First-principles data

According to PBE0-D3(BJ)//ωB97X-D3(BJ), gaseous PbH⁻ (triplet, anion of: lead monohydride) (remark: the singlet is spin-contaminated, so the true gap is probably about twice this) has a relative electronic energy of the singlet (triplet = 0) of 0.23 eV.

According to ωB97M-V//ωB97X-D3(BJ), gaseous NiMe2 (name: dimethylnickel) (remark: a ground state's spin is unsure) has a relative electronic energy of the singlet (triplet = 0) of 0.12 eV.

At the B2GP-PLYP-D3(BJ)//ωB97X-D3(BJ) level, gaseous Sn(dmamp)⁻ (triplet, rearranged, anion of: (1-dimethylamino-2-methyl-2-propoxo)tin) (remark: the singlet is spin-contaminated, so the true gap is probably about twice this) shows a relative electronic energy of the singlet (triplet = 0) of 0.21 eV.

According to ωB97M-V//ωB97X-D3(BJ), gaseous Ir(CO)⁺ (triplet, cation of: carbonyliridium) (remark: the singlet is spin-contaminated, so the true gap is probably about twice this) has a relative electronic energy of the singlet (triplet = 0) of 0.22 eV.